Simulation summary

GaAlN2 in P3m1, at 3 GPa
functional: PBEsol
me*: 0.24 m_e

rhombohedral ordered In0.25Al0.75P0.25Sb0.75 in R3m, #160
functional: PBEsol
me*: 0.17 m_e

trigonal Hf3Sn2SSe9 in P3m1, #156
functional: vdW-DF2
me*: 0.55 m_e

Sr2ThS4 in Cmmm
functional: PBEsol
me*: 0.66 m_e